Simulation summary

When a surface Mo atom (bonded to O and 10 Mo, and to Mo of the adsorbate; 1.0 Å below the adsorbate-free surface's top heavy atom; one of 2 alike) beside reacted Mo(C6H6)2 (split into C6H6Mo (on Mo and O) and C6H6 (with no bond to the surface)) on p(2×1)-O/Mo(110) (0.5 ML, threefold hollow) (adsorbed at an areal density of 0.89/nm²) is calculated with PBEsol ΔSCF on r²SCAN+rVV10 geometries (remark: its lab check passed, but had no case like this; other products may be lower), the Mo 3d5/2 core-level binding energy (CLBE, Fermi-level reference, aligned to one measured peak) is 228.03 eV and the Mo 3d5/2 core-level shift with respect to the substrate line is 0.13 eV.